r²SCAN ΔSCF on r²SCAN+rVV10 geometries predicts that a surface Mo atom (bonded to 2 O and 10 Mo, and to F of the adsorbate; 1.1 Å below the adsorbate-free surface's top heavy atom) beside the adsorbed product of the step WF6 → WF5* + F* on Mo(110)-(2×1)-O (θ = 1/2, 3-fold hollow sites) (adsorption density 0.89 nm⁻²) (remark: its lab check passed, but had no case like this; the product may have lower forms) has an E<sub>B</sub>(Mo 3d5/2) (E<sub>F</sub> = 0, calibrated to one experimental line) of 228.38 eV, a ΔE<sub>B</sub>(Mo 3d5/2) relative to the substrate line of 0.49 eV, a Mo 3d5/2 XPS shift due to initial-state effects, measured from the substrate's own peak of 0.61 eV and a Mo 3d5/2 XPS shift due to final-state effects, measured from the substrate's own peak of -0.12 eV.